DFT results

## α-SnSe in Pnma, +6.75% shear strain between [100] and [001]
r2SCAN+rVV10 results
electron effective mass: 0.22 m_e

## MnMoP2 in P63/mmc
PBEsol+DMFT results
largest lasting moment of a d shell in the paramagnet: 1.835 μB
largest instantaneous moment of a d shell: 2.525 μB
mass enhancement of the quasiparticles: 4.272

## Ag3Bi2 in C2/m, on the lattice of Ag3In2
HSE12s results
density of states within about 0.2 eV of the Fermi level: 0.353 states/eV per atom

## CuGa2Te4 (copper gallium telluride) in No. 5
HSE results
remark: doubtful: it includes the strain energy of another functional's geometry
energy relative to the I-42m order: 3.334 meV/atom